Simulation summary

hexagonal Al3Rh in P63/mmc, (0001) surface, slab thickness = 7.7 Å | HSE06 (remark: doubtful: it includes the strain energy of another functional's geometry) | surface energy: 1.62 J/m²
monoclinic Sn2Au in C2/c, aluminum-for-tin substitution, 1-in-16 replacement | HSE06 | density of states within about 0.4 eV of the Fermi level: 0.365 states/eV per atom
rhombohedral ordered ZnIn0.5Al1.5O4 in R-3m, neutral antisite zinc on the aluminum sublattice, 28-atom host supercell | DD-PBE0 | calculated widest gap near the Fermi level: 3.644 eV | calculated gap between filled and empty levels: 0.062 eV | net spin moment of the cell: 1 μB | largest spin moment on one atom: 0.208 μB
orthorhombic PtAl3Cu2Ti4 in Amm2 | PBEsol | density of states within about 0.4 eV of the Fermi level: 0.872 states/eV per atom | spin polarisation near the Fermi level: -0.67 % | largest spin moment on one atom: 0.312 μB | energy of mixing from Ti2CuAl2 and Ti2CuPt2 in the I4mm structure: -26.36 meV/atom
orthorhombic AlCa2Si in Amm2, (010) surface, slab thickness = 15.5 Å | LDA | work function: 3.26 eV
tetragonal ordered Ba0.75Ca0.25 in P4/mmm, (110) surface, slab thickness = 16.9 Å | r²SCAN+SOC | density of states within about 0.2 eV of the Fermi level: 1.547 states/eV per atom
rhombohedral Al4Cu3 in R3m | EAM (force field) | shear modulus (Hill average): 51.90 GPa | Young's modulus (Hill average): 138.8 GPa | elastic constant C11: 222.4 GPa | elastic constant C12: 104.1 GPa | elastic constant C13: 85.88 GPa | elastic constant C33: 280.4 GPa
tetragonal AgCsCl2, (100) surface, slab thickness = 12.4 Å | PBEsol | surface energy: 0.19 J/m²